DFT results

- FeCoNi3(110) surface in Cmcm, 13.8 Å thick film: LDA work function Φ 4.53 eV